First-principles data

a free-standing (112) film of 8 cation layers cut from tetragonal (P42/nmc) ZrO2, indexed on a 3.6 × 3.6 × 5.2 Å cell, with 1 HF taken up on each face per 37 Å² cell by PBEsol on r2SCAN+rVV10 geometries (remark: not checked against measurements; the bare film is only metastable; it may have no barrier to the lower form; only metastable) → average adsorption energy E$_{ads}$ per HF molecule, referenced to the clean slab (negative if favourable) -2.636 eV
unsupported (101) nanosheet comprising 5 cationic layers of t-Hf$_{0.5}$Zr$_{0.5}$O$_2$ (P42/nmc), indexed on a 3.6 × 3.6 × 5.2 Å cell, Hf and Zr in alternate planes, with 3 H2O taken up on each face per 45 Å² cell by PBEsol on r2SCAN+rVV10 geometries (remark: the same calculation in r2SCAN+rVV10 missed its lab check; the bare film is only metastable; it may have no barrier to the lower form; only metastable) → average adsorption energy E$_{ads}$ per H$_2$O molecule, referenced to the clean slab (negative if favourable) -1.204 eV